DFT results

* rock-salt CTa, under uniaxial strain of +4.5% in the [110] direction: r²SCAN+SOC (remark: doubtful) ΔE vs. the undeformed cell 31.39 meV atom⁻¹
* BV (space group Pnma): r2SCAN meta-GGA (remark: without LO-TO splitting) top zone-centre optical mode 795 1/cm
* CaO6PbSe (space group P312): HSE06 hybrid DFT formation enthalpy -1.2 eV atom⁻¹
* Pb3SeSn2Te4 (space group I4mm), under uniaxial strain of +2.4% in the [100] direction: DFT (PBEsol) lowest zone-center optical phonon frequency (negative if imaginary) -34.13 1/cm
* zinc-blende InP: HSE06 hybrid DFT theoretical energy gap 1.4 eV; vs experiment: band gap = 1.35 eV (sphalerite, at Γ)
* CdSnSSe (space group R-3m): HSE03 theoretical lowest direct bandgap 0.883 eV
* InSc7 (space group Fm-3m): AM05 near-Fermi-level density of states (DOS, window half-width ≈ 0.2 eV) 1.400 states/eV per atom
* CuGaSeTe (space group Cc): r2SCAN meta-GGA crystallographic density D_x 5.762 g/cm3, ⟨d_NN⟩ 2.463 Å, unit cell dimension a 8.232 Å, lattice parameter b 8.233 Å, c 7.060 Å, lattice angle β of the conventional cell 125.0 °
* C3SSe2Y6 (space group C2/m), under biaxial strain of +0.5% in the (001) plane: HSE06 hybrid DFT theoretical lowest direct bandgap 0.860 eV
* CGaSc2 (space group P6_3/mmc): HSEsol V/N 17 Å³ per atom
* As2BaCaSr (space group Cmc2_1): DFT (PBEsol) (remark: without LO-TO splitting) top zone-centre optical mode 241 1/cm
* RhRu2 (space group R32): r²SCAN+D3(BJ)+SOC V/N 13 Å³ per atom
* CaClI (space group C2/m), +3% uniaxial strain along [001], other dimensions held: GW (G0W0@HSE06) theoretical energy gap 6.6 eV
* Li2S3ScSeY (space group Pm): EV93 theoretical energy gap 1.9 eV
* CdMgO5Zn3 (space group R3m): HISS+SOC theoretical energy gap 2.8 eV
* AsMgPSi (space group I2_12_12_1): DD-RSH-CAM theoretical lowest direct bandgap 2.008 eV
* Cs2Li4BiSb (space group Pmm2): DFT (PBEsol) (remark: doubtful) ⟨ε_∞⟩ 7.101, polarization-averaged long-wavelength refractive index 2.665
* MnPt7 (space group Fm-3m): r2SCAN meta-GGA (remark: not the ground state; doubtful: two programs disagree under PBEsol) near-Fermi-level density of states (DOS, window half-width ≈ 0.2 eV) 1.025 states/eV per atom, spin polarization near the Fermi level -6.67 %, highest spin moment of any atom 4.308 μ_B
* Mg2CdS3 (space group Cc), on the lattice of Mg2ZnS3: DFT (PBEsol) ε_s 7
* Mg4Al3GaAs4O4 (space group P1): r2SCAN meta-GGA unit cell dimension a 5.996 Å, lattice parameter b 6.257 Å, c 7.117 Å, crystallographic density D_x 3.803 g/cm3, ⟨d_NN⟩ 2.050 Å
* Hg2MgS5Zn2 (space group I-4m2): r2SCAN meta-GGA V/N 23 Å³ per atom
* CdMgTe2 (space group P4/mmm): DFT-LDA V/N 26 Å³ per atom
* As2Ga3N (space group P3m1), under biaxial strain of +2.4% in the (10-10) plane: r2SCAN meta-GGA c 9.449 Å, crystallographic density D_x 5.332 g/cm3, ⟨d_NN⟩ 2.201 Å, minimum first-shell distance around Ga 1.959 Å, longest Ga–neighbour distance in the first coordination sphere 2.494 Å, out-of-plane strain normal to (10-10) -1.775 %
* AlInPd2 (space group Fm-3m): HSE06 hybrid DFT near-Fermi-level density of states (DOS, window half-width ≈ 0.2 eV) 0.256 states/eV per atom, average v_F 13.12 10⁵ m/s
* C2Mg (space group P4_2/mnm): DFT-LDA (remark: without LO-TO splitting) top zone-centre optical mode 1979 1/cm
* B8 BeTe: HSE06 hybrid DFT near-Fermi-level density of states (DOS, window half-width ≈ 0.2 eV) 0.092 states/eV per atom
* Cs2CaH2F2 (space group I4/mmm): r2SCAN meta-GGA hole effective mass m_h* harmonically averaged over directions 1.351 mₑ
* Au2Al (space group C2/m): r2SCAN meta-GGA (remark: without LO-TO splitting) top zone-centre optical mode 301 1/cm
* Mg6InAl (space group P4/mmm): PET-MAD-S 1.6 (machine-learned potential) C44 28.59 GPa, isotropic Poisson ratio (VRH) 0.259, speed of sound (longitudinal, polycrystalline) 5.279 km s⁻¹, polycrystalline shear wave velocity 3.013 km s⁻¹, Debye temperature from elastic wave velocities 359.0 K
* HfSnTe6Zr (space group P3m1): rVV10 theoretical energy gap 0.0 eV
* SZr2 (space group P-3m1): r2SCAN meta-GGA V/N 20 Å³ per atom
* Ba2Rh (space group P6_3mc): PET-OMat-S (machine-learned potential) C11 29.04 GPa, C12 10.06 GPa, C13 7.11 GPa, C33 -2.93 GPa, C44 3.68 GPa